First-principles data

Within the free ion's multiplets, Li2CeP2 (P-3m1) is found to have a free f ion's effective moment at 300 K of 2.6 μB.
Within the free ion's multiplets, Al4 Pu1 (Imma) is found to have a free f ion's effective moment at 300 K of 1.4 μB.
In1 Se14 Sm6 Tl7 (R-3) was studied in the free ion's multiplets, where its free f ion's effective moment at 300 K equals 1.6 μB.
cubic Laves phase GdPt2 was studied in the free ion's multiplets, where its free f ion's effective moment at 300 K equals 7.9 μB.
Within the free ion's multiplets, UScSi (P4/nmm) is found to have a free f ion's effective moment at 300 K of 3.8 μB.